formula  symmetry  system  method  remark  result  expt.
ordered Hf₀.₂₅Ti₀.₇₅Si  Pm  [100] axis strained by -4.5%, remaining dimensions unchanged  WC  -  density of states within about 0.2 eV of the Fermi level 0.259 states/eV per atom  -
CuS  P4₂/mmc  (001) plane strained biaxially by +3%, remaining dimensions unchanged  PBEsol  -  density of states within about 0.2 eV of the Fermi level 0.397 states/eV per atom; mean Fermi velocity 6.190 10⁵ m/s; energy relative to the unstrained cell 12.90 meV/atom  -
FePd  R-3m  -1% biaxial strain in the (10-10) plane  PBE  -  density of states within about 0.2 eV of the Fermi level 0.944 states/eV per atom; mean Fermi velocity 3.637 10⁵ m/s; spin polarisation near the Fermi level -70.85 %; largest spin moment on one atom 3.001 μB; energy relative to the unstrained cell 2.486 meV/atom; mean in-plane stress, positive in tension -2.826 GPa  unstrained FePd (CuAu (L1_0) type, ordered, P4/mmm): ordered moment 2.9 μB (for Fe, extrapolated to 0 K, neutron diffraction and magnetization)
Al₂CoNi  P4/mmm  same cell size and shape as RuCoAl₂  PBE  -  density of states within about 0.2 eV of the Fermi level 0.467 states/eV per atom; mean Fermi velocity 4.969 10⁵ m/s; spin polarisation near the Fermi level 17.26 %; largest spin moment on one atom 0.603 μB  -
rhombohedral Bi  -  -  PBE  doubtful: the k-mesh, or the interpolation on it, may be too coarse  density of states within about 0.2 eV of the Fermi level 0.053 states/eV per atom  -
C₄Hf₃Nb₃  P3m1  at a pressure of 4 GPa  vdW-DF-cx  -  density of states within about 0.2 eV of the Fermi level 0.589 states/eV per atom  -
Co₂CuNi  I4/mmm  -  PBEsol  -  density of states within about 0.2 eV of the Fermi level 1.157 states/eV per atom; mean Fermi velocity 2.656 10⁵ m/s; spin polarisation near the Fermi level -72.14 %; largest spin moment on one atom 1.630 μB; Drude plasma energy (mean over directions) 6.149 eV; Drude plasma energy (in the basal plane) 6.172 eV  -
Cl₆Re  R3̄  uniaxial [0001] strain of -3%  LDA  -  density of states within about 0.2 eV of the Fermi level 0.725 states/eV per atom; largest spin moment on one atom 0.000 μB  -